Q: What does r2SCAN give for BAl2N3 (Cmc21)?
A: The bulk modulus is 255 GPa.

Q: What does PET-OMAD-S (machine-learned potential) give for MgHgZnS3 (Imm2)?
A: The bulk modulus is 63 GPa.